First-principles data

Task: estimate the WC result for a wurtzite InBi(11-20) slab (9.5 Å thick film) (remark: doubtful: it includes the strain energy of another functional's geometry).
Answer: surface energy γ 0.3 J m-2

Q: What does hybrid DFT (HSE06) give for the (11-20) surface of RbGeVCl6 in P312 (9.8 Å film) (remark: doubtful: it includes the strain energy of another functional's geometry)?
A: The surface energy γ is 0.1 J m-2.

Task: estimate the DFT (r2SCAN) result for a rhombohedral Mg3TiRh4(11-20) slab in R-3m (10.9 Å thick film).
Answer: surface energy γ 1.8 J m-2

Q: What does PET-MAD-S 1.6 (machine-learned potential) give for the (100) surface of CsRbBi2S4 in C2 (7.8 Å film)?
A: The surface energy γ is 0.2 J m-2.

Task: estimate the MACE-MPA-0 (machine-learned potential) result for a tetragonal SrGaN(100) slab in P4/nmm (7.5 Å thick film).
Answer: surface energy γ 0.7 J m-2

Task: estimate the SevenNet-0 (machine-learned potential) result for a monoclinic Mg2V2O7(110) slab in C2/m (15.1 Å thick film).
Answer: surface energy γ 0.5 J m-2

Task: estimate the DFT (r2SCAN) result for the (10-10) surface of MnHfSb2 in P-3m1 (3.4 Å film) (remark: doubtful: it includes the strain energy of another functional's geometry).
Answer: surface energy γ 1.0 J m-2

Q: What does DFT (r2SCAN) give for the (100) surface of ScV2 in I4/mmm (7.9 Å film)?
A: The surface energy γ is 2.1 J m-2.

Task: estimate the PET-MAD-S 1.6 (machine-learned potential) result for the (11-20) surface of CdHg2Zn2Se5 in R3m (8.4 Å film).
Answer: surface energy γ 0.3 J m-2

Task: estimate the DFT (r2SCAN) result for a monoclinic Mg2AgInSe4(010) slab in Cm (4.3 Å thick film).
Answer: surface energy γ 0.4 J m-2

Task: estimate the DFT-PBEsol result for the (10-10) surface of ScIn2N3 in P-3m1 (11.3 Å film).
Answer: surface energy γ 2.6 J m-2

Q: What does hybrid DFT (HSE06) give for a hexagonal CoNiGe(10-10) slab in P-62m (17.1 Å thick film) (remark: doubtful: it includes the strain energy of another functional's geometry)?
A: The surface energy γ is -1.2 J m-2.